Simulation summary

According to DFT-PBEsol, the neutral C vacancy (next to 1 Hf and 5 Ta) in triclinic C1 Hf1 N1 Ta1 in P1 (24-atom cell, from the pure elements) has a defect formation energy of 1.72 eV.
At the PET-OMAD-S (machine-learned potential) level, a neutral B interstitial in SrSi2 in P4132 (24-atom cell, Sr-rich) shows a defect formation energy of 2.08 eV.